First-principles data

Be$_{3}$ZnTeS$_{3}$ in R3m; LDA (remark: doubtful: it includes the strain energy of another functional's geometry); enthalpy of mixing ΔH$_{mix}$ from the P-43m end members Be$_{3}$ZnTe$_{4}$ and Be$_{3}$ZnS$_{4}$: 73.90 meV per atom